First-principles data

With r2SCAN, we obtain for an O vacancy near the interface of amorphous Al2O3 on amorphous SiO2 (5.2 Å into the amorphous Al2O3 from interface 1) (remark: one site in one model; a metastable level in HSE06; includes a wider rearrangement of the stack; the carrier is trapped on other atoms nearby; the same calculation in HSE06 missed its lab check) a +1/0 trap level above the valence band edge of amorphous Al2O3 of 3.36 eV.